First-principles data

With DFT-r2SCAN, we obtain for an O atom (bonded to 2 In and 2 Zn; 3.33 Å from the defect) at an O vacancy holding one H (charge -1; as H on metal; the missing O was bonded to 2 In and 1 Ga; nearest metals Ga at 1.9 Å, In at 2.0 Å, In at 2.2 Å, Zn at 3.3 Å and Zn at 3.4 Å) in amorphous InGaZnO4 of low density (4.75 g/cm³) (remark: such values missed their lab check; a learned potential made the glass; the structure isn't a minimum in HSE06; metals trap two of the electrons, and in HSE06 such forms are almost never as stable as charge +1) a ¹⁷O quadrupolar coupling constant C_Q of 4.18 MHz and an EFG asymmetry parameter η of 0.35.